Simulation summary

When triclinic Ba₄BiO₂P₂SbZn₄ (P1) is calculated with hybrid DFT (HSE06) (remark: doubtful: it includes the strain energy of another functional's geometry), the alloy formation enthalpy from the Cm parent compounds Ba₂Zn₂PSbO and Ba₂Zn₂PBiO is 0.393 meV per atom.